With MACE-MPA-0 (machine-learned potential), we obtain for RuCoGaGe (F-43m) a bulk modulus of 199 GPa.
Calculations on YCuAu2 (P4/mmm) with DFT-PBEsol yield a volume of 18.5 Å³ per atom.
With HSE12s, we obtain for Ta₅Nb (Cmmm) a density of states within about 0.2 eV of the Fermi level of 1.090 states/eV per atom.
With DFT (LDA), we obtain for K₂HSBr (P2₁/m) an electron effective mass of 0.37 electron masses.
With N12-SX, we obtain for Zr2PtNiGe2 (P-4m2) a computed smallest direct gap of 1.068 eV.
Calculations on CuAu-type InGaAs₂ (+2% [001] uniaxial strain) with SCAN+rVV10 yield a volume of 25.4 Å³ per atom.
With DD-r2SCANH+SOC, we obtain for CdSn2O5 (Cmcm) a computed band gap of 3.26 eV.
With BEEF-vdW, we obtain for Sc₆NiPd₂Zn₃ (Cmmm) a computed band gap of 0.00 eV.
Calculations on Hf₂V₃Cr (R3̄m) with DFT-PBEsol yield a bulk modulus of 169 GPa.
Calculations on HfSnS₄ (P3̄m1) (+1% biaxial strain parallel to (0001)) with vdW-DF-cx yield an energy relative to the unstrained cell of 2.171 meV/atom and a mean in-plane stress, positive in tension of 1.543 GPa.
Calculations on AuMg4 (I4/mmm) with DFT-PBEsol yield a volume of 20.1 Å³ per atom.
Calculations on SnGe₆Si (P3m1) with DFT (LDA) yield a formation energy of 0.06 eV per atom.
With rVV10, we obtain for BiSb₃Se₆ (Pm) a volume of 28.7 Å³ per atom.
With DFT-HSE06, we obtain for CaAg₄P₂ (Cmmm) (under 2.5 GPa) a density of states within about 0.2 eV of the Fermi level of 0.186 states/eV per atom.
With DFT-r2SCAN, we obtain for GaIn4P2As3 (Imm2) (+1% biaxial strain in the (001) plane) a lowest optical phonon at the zone centre (negative if imaginary) of 47.21 cm⁻¹.
Calculations on Ta₄Cr₃ (I4/mmm) with MACE-MPA-0 (machine-learned potential) yield a lowest optical phonon at the zone centre (negative if imaginary) of 58.76 cm⁻¹.
Calculations on Ga₅Al₂SbAs₆ (R3m) with PET-OMAD-S+D3(BJ) (machine-learned potential) yield a volume of 22.8 Å³ per atom.
Calculations on SrMgAgSn₂ (I4̄m2) (-1.5% [001] uniaxial strain) with SevenNet-l3i5 (machine-learned potential) yield a volume of 27.2 Å³ per atom.
With DFT-r2SCAN, we obtain for Au₂AgZn (P4/mmm) a density of states within about 0.2 eV of the Fermi level of 0.264 states/eV per atom and a mean Fermi velocity of 11.21 10⁵ m/s.
Calculations on K₄Cu₄SeS₃ (Imm2) ((010) in-plane biaxial strain of +2.4%, no out-of-plane cell relaxation) with DFT-PBEsol yield an energy relative to the unstrained cell of 11.91 meV/atom and a mean in-plane stress, positive in tension of 3.439 GPa.
With DFT-PBEsol, we obtain for CaSiF₆ (Fm3̄m) (remark: without LO-TO splitting) a highest zone-center phonon of 698 cm⁻¹.
With r2SCAN-L, we obtain for SnSi2Ge3 (I-4m2) an electron effective mass of 0.11 electron masses.
With PET-OMat-S+D3(BJ) (machine-learned potential), we obtain for CsLaTe₂ (R3m) a shear modulus (Hill average) of 12.88 GPa, a Young's modulus (Hill average) of 33.11 GPa, an elastic constant C11 of 40.59 GPa, an elastic constant C12 of 17.47 GPa, an elastic constant C13 of 17.53 GPa and an elastic constant C33 of 46.00 GPa.
Calculations on ZnPt₂Si₂ (C2/m) with optB86b-vdW yield a density of states within about 0.4 eV of the Fermi level of 0.271 states/eV per atom.